Simulation summary

formula & system & functional & remark & overall reaction energy, normalized per atom removed [eV] \\
\hline
(11$\bar{2}$0) surface of α-AlF$_3$ & reaction Al* + 3 F* + 3 HCOOH(g) → Al vacancy + Al(HCOO)3(g) + 3 HF(g) at a top Al atom (originally bonded to 5 F), surface unit cell of 1.39 nm² & ωB97M-V//r2SCAN+rVV10 & r2SCAN+rVV10 missed its lab check on which materials etch & 3.87 \\